Calculated properties

- low-cristobalite SiO$_{2}$(101) with 4.9 single silanol groups per nm², then 1.2 HCl per nm² added, recoil ejection of H2O from the surface, 7.274 eV center-of-mass recoil of H$_{2}$O along the outward normal, with its O atom 1.40 Å below the highest atom and 1 O-Si bond to the substrate, cell area 1.63 nm², T = 0 K, one trajectory: r2SCAN molecular dynamics (remark: may be off, as the trajectory didn't conserve energy well) pull-back force on H$_{2}$O at 98.76 fs 0.07 eV/Å, pull-back force on H$_{2}$O at 121.21 fs 0.04 eV/Å